Computed values

crystal & space group & system & functional & remark & result \\
\hline
CoSi2 & Fm-3m & one B atom captured by the Si monovacancy, 4 Co and 3 Si around the boron atom & DFT-r2SCAN & not checked against measurements; the lowest interstitial has a host atom off its site, which may take a high barrier to reach; in the undisturbed crystal it would dissolve less, bind to vacancies much more strongly and perhaps move faster & ZPE-uncorrected E_bind(B_i–vacancy) with attraction taken as positive 1.31 eV; interstitial B–vacancy binding energy including zero-point energy (positive = attractive) 1.31 eV \\
α-cristobalite SiO2(101) with 4.9 single silanols per nm² & - & band of the antisymmetric C-H stretch of CH3 bonded to N (the lower in wavenumber of 2 such; 7 modes per cell) at the reacting site after the step Mg-O-H* + Hf(NMe2)4 → Mg-O-Hf(NMe2)3* + HNMe2 (earlier: MgCp2 binds at O-H and loses Cp as CpH, then H2O replaces the grafted group's Cp with OH, releasing CpH), 1.6 nm² cell & r2SCAN+rVV10 & such values missed their lab check in r2SCAN+rVV10; the product may have lower forms & minimum harmonic wavenumber among the band's modes 2971 1/cm; ν̃_harm of the band's highest-wavenumber component 3007 1/cm; harmonic vibrational wavenumber for light polarised along the surface normal 2988 1/cm; harmonic wavenumber for an electric field parallel to the surface 2983 1/cm \\
O-vacancy–2F complex near the interface of a GeO2 overlayer on Ge(001) & - & at a depth of 0.4 Å in amorphous GeO2 from interface 1 & DFT-HSE06 & one site in one model; shallow levels aren't counted & charge state stable for all Fermi levels in the Ge band gap 0.00 e \\
zinc-blende SiGe & F-43m & B on Si's site next to Sb on Si's site, an ordered alloy, charge 0, Cs symmetry, local vibrational mode: the 2nd highest of 3 & RPBE at r2SCAN's lattice & - & ω_harm (64-site cell, 1 k-point) 567 1/cm \\
three-step thermal ALD of Cu on the Cu(111) surface with sequential [CuI]3, O2 and NH3 exposures & - & doses: 10 Pa for 2 s then 100 Pa for 10 s then 100 Pa for 10 s, with 5 s purges & a mean-field microkinetic model on r2SCAN+rVV10//rev-vdW-DF2 (worse than guessing on published processes) & this model missed its lab check; growth may be false or begin too cold, as the functionals may put it too far downhill; saturation is unsure, as dense layers rebuild the surface & ALD window lower temperature limit, 50–400 °C scan 325 °C; highest temperature of the ALD window, scanned from 50 to 400 °C 400 °C \\
InAlP2 & P-4m2 & Sb on the In site & r2SCAN with HSE06 band edges & - & ZPL energy for hole capture by the 0 charge state 1.34 eV; dFC (hole capture, initial charge state 0) 0.23 eV; mean phonon energy of the q → q + 1 hole-capture transition with q = 0 36 meV; lower limit on the Huang–Rhys factor for hole capture by a center of charge 0 6.3; classical hole capture barrier (q = 0) 1.36 eV; luminescence band width at 300 K for capture of a hole by the defect with charge 0 0.27 eV \\
single Pt adatom atop a coherently strained Cu monolayer on Pt(111) & - & - & transition-state theory on RPBE & not checked against measurements; the added element's arrangement is assumed; the prefactor is assumed, and may be tenfold off & hopping rate per path in the easiest direction at 25 °C 8.9e+10 s⁻¹; hopping rate per path in the easiest direction at 100 °C 2.6e+11 s⁻¹ \\
CaMgSi2O6 with an amorphous structure & - & reaction Ca-O + HF → Ca-F + H-O of one molecule with one Ca-O bond, calcium–oxygen bond of 2.36 Å taken as representative, attacked calcium with 6 O neighbours, leaving oxygen bonded to 1 Si, 1 Mg and 1 Ca at 104° and 129° to the bond & PBE0-D3(BJ) on r2SCAN+rVV10 geometries & a learned potential made the glass; the attacked bond doesn't fully break & theoretical Eg (Γ point, TS) 6.27 eV; theoretical zone-centre energy gap of the cell at the product geometry 6.27 eV \\
cyclo[CCCHCHCHCH](ads) on Ti5Si3(0001), Si/Ti-terminated & - & - & r2SCAN+rVV10//rev-vdW-DF2 & the same calculation in rev-vdW-DF2 missed its lab check; run without spin, with rev-vdW-DF2's change with spin added; the program warned about an electronic state & reaction energy of formation from gaseous CH4 and gaseous H2 5.70 eV \\
HfZrO4 & Pc & Ga–Ga complex (Ga_{Hf}–Ga_{Hf}), polar orthorhombic phase, Hf and Zr in alternate (001) planes, charge -2, atom: O with 1 Ga at 1.92 Å and 2 Zr at 2.02 to 2.16 Å, 1.9 Å from the defect & DFT-r2SCAN & - & ground-state Bader charge of O -1.28 e; defect-induced change in the Bader charge on oxygen 0.07 e \\
near-interface O vacancy in Al2O3/Al0.25Ga0.75N(0001) & - & in a-Al2O3, 0.8 Å from interface 1 with the Ga face (0001) of Al0.25Ga0.75N, bonded to 2 Al and 1 Ga & DFT-HSE06 & one site in one model & nearest Al–Al spacing across the vacancy for q = +2 3.18 angstrom \\
amorphous SiOCN (hydrogen content 11 at.%, cell composition Si40O40N18C10H14) & - & reaction Si-O + HBr → Si-Br + H-O of one molecule with one Si-O bond, single reaction site picked for a low TS: breaking bond 1.63 Å, first shell of attacked Si 4 O, first shell of leaving O 2 Si, angle at leaving atom 144° & PBE0-D3(BJ) on r2SCAN+rVV10 geometries & not checked against measurements; the glass is a bond-switching model & relative energy ΔE of the reactant complex (free gas + empty glass = 0) -0.65 eV \\
(001)-(2×1) surface of Ge, clean away from the reaction site & - & reaction SiCl3* → SiCl2* + Cl* (decomposition of an adsorbed fragment; the group's Cl moves to a surface Ge atom that is bonded to its site, and its Si atom bonds to a surface Ge atom that is bonded to its site) at neighbouring atoms of two dimers in one row (Ge-SiCl3 and Ge-Cl), periodic surface cell, 2.56 nm² & transition-state theory on rev-vdW-DF2//r2SCAN+rVV10 & r2SCAN+rVV10 missed its lab check on barriers; a state with two lone dangling bonds may have a lower, spin-polarized form & base-10 logarithm of the barrier-crossing rate constant in s⁻¹ at 300 °C 4.8; base-10 logarithm of the barrier-crossing rate constant in s⁻¹ at 400 °C 6.0; base-10 logarithm of the barrier-crossing rate constant in s⁻¹ at 500 °C 6.9 \\
zincblende ZnS & F-43m & H interstitial defect, net magnetization 1 μB (q = 0), 0 μB (q = -1) & DFT-HSE06 & one charge is never the lowest (negative U) & ΔQ (0/-1) 5.73 amu^½ Å; largest atom displacement on changing charge state, 0/-1 0.43 angstrom \\
amorphous phase of InGaZnO4 (3 K/ps quench) & - & O atom (bonded to 1 In and 2 Ga; 3.18 Å from the defect) at an O vacancy (charge 0; the missing O was bonded to 2 In and 1 Ga; nearest metals In at 1.4 Å, In at 2.3 Å, Ga at 2.4 Å, In at 3.1 Å and Zn at 3.2 Å) & DFT-r2SCAN & not checked against measurements; a learned potential made the glass; with the core hole its sign may differ & O 1s binding energy shift in the initial-state approximation, relative to the O mean in the pristine film 0.03 eV; change in the atom's initial-state O 1s binding energy on introducing the defect -0.25 eV \\
P42/nmc HfO2 with S replacing 1.56% of the anions & - & Hf32O63S supercell, cell shape and volume relaxed to zero stress & DFT-PBEsol & the same calculation in r2SCAN+rVV10 missed its lab check; the tetragonal cell is distorted, and is tetragonal only on average; the cell is held, and may deform if free; functionals disagree widely & one third of the trace of the static dielectric tensor at fixed strain 25.6; lowest eigenvalue of the clamped static dielectric tensor 17.0; intermediate principal low-frequency dielectric constant at constant strain, ionic plus electronic 28.2; largest principal static relative permittivity ε^S 31.6 \\